{"formula": "WSe₂", "case": "two-dimensional structure", "xc": "HSE06 hybrid DFT", "computed direct band gap [eV]": 2.013}
{"formula": "TaZrC₂", "sg": "P4/mmm", "xc": "r2SCAN meta-GGA", "V/N [Å³ per atom]": 12.0}
{"formula": "ordered Sn₁.₅Ge₀.₅C", "sg": "P3m1", "case": "at a pressure of 12 GPa", "xc": "DFT (PBE)", "V/N [Å³ per atom]": 18.0}
{"formula": "GaAl2N3", "sg": "Cm", "case": "-0.5% biaxial strain in the (001) plane", "xc": "DFT (PBE)", "unit-cell parameter a [Å]": 11.52, "cell parameter along the b axis [Å]": 3.142, "length of lattice vector c [Å]": 7.500, "mass per unit volume [g/cm3]": 4.194, "⟨d_NN⟩ [Å]": 1.908, "shortest center-to-vertex distance in the Al coordination polyhedron [Å]": 1.890}